{"compound": "B4MoY", "space_group": "Pbam", "method": "the study of doping limits (r2SCAN+rVV10, against HSE06's band edges)", "Fermi-level limit for hole doping, measured upward from the top of the valence band [eV]": -1.36, "doping limit (lesser of n-type and p-type) [eV]": -1.36}
{"compound": "HgTe4Zn3", "space_group": "I-42m", "method": "the study of doping limits (r2SCAN+rVV10, against HSE06's band edges)", "Fermi-level limit for hole doping, measured upward from the top of the valence band [eV]": -0.52, "E_CBM − E_pin for n-type doping [eV]": 0.438}
{"compound": "F2O6S2Zn", "space_group": "P-3", "method": "the study of doping limits (r2SCAN+rVV10, against HSE06's band edges)", "Fermi-level limit for hole doping, measured upward from the top of the valence band [eV]": 0.94}
{"compound": "K2SnTe3", "space_group": "Cmce", "method": "the study of doping limits (r2SCAN+rVV10, against HSE06's band edges)", "Fermi-level limit for hole doping, measured upward from the top of the valence band [eV]": -0.06}
{"compound": "LaO12Sc4Y3", "space_group": "Pm", "method": "the study of doping limits (r2SCAN, against HSE06's band edges)", "Fermi-level limit for hole doping, measured upward from the top of the valence band [eV]": 0.79}
{"compound": "O16Sn7Ti", "space_group": "Immm", "method": "the study of doping limits (r2SCAN, against HSE06's band edges)", "Fermi-level limit for hole doping, measured upward from the top of the valence band [eV]": 0.81, "E_CBM − E_pin for n-type doping [eV]": -1.43}
{"compound": "CuGaMg2Se4", "space_group": "I-42m", "method": "the study of doping limits (r2SCAN, against HSE06's band edges)", "Fermi-level limit for hole doping, measured upward from the top of the valence band [eV]": 0.61, "E_CBM − E_pin for n-type doping [eV]": 0.57, "doping limit (lesser of n-type and p-type) [eV]": 0.57}
{"compound": "o-N4Zr3", "method": "the study of doping limits (r2SCAN, against HSE06's band edges)", "Fermi-level limit for hole doping, measured upward from the top of the valence band [eV]": 0.76, "E_CBM − E_pin for n-type doping [eV]": -0.24}